Q: What does DFT (PBE) give for arsenic incorporated on the sulfur sublattice (site 3 of 3) in ordered WS<sub>1.5</sub>Se<sub>0.5</sub> (P-6m2, #187) (1 in 18) (remark: doubtful)?
A: The net spin magnetization integrated over the cell is 0.253 Bohr magnetons and the highest spin magnetic moment among all atomic sites is 0.054 Bohr magnetons.